{"compound": "Ni₂GeSi", "space_group": "P2₁/m", "method": "r²SCAN", "minimum first-shell coordination distance d_min of Si [angstrom]": 2.263, "distance from silicon to the furthest atom in its first coordination sphere [angstrom]": 2.395}
{"compound": "NiPd₂Si₄", "space_group": "C2/m", "method": "r²SCAN", "minimum first-shell coordination distance d_min of Si [angstrom]": 2.328, "distance from silicon to the furthest atom in its first coordination sphere [angstrom]": 2.512}
{"compound": "CrSi (chromium monosilicide)", "space_group": "P2₁/c", "method": "r²SCAN", "minimum first-shell coordination distance d_min of Si [angstrom]": 2.365, "distance from silicon to the furthest atom in its first coordination sphere [angstrom]": 3.012}
{"compound": "thortveitite (scandium disilicate)", "method": "HSE", "minimum first-shell coordination distance d_min of Si [angstrom]": 1.609, "distance from silicon to the furthest atom in its first coordination sphere [angstrom]": 1.632}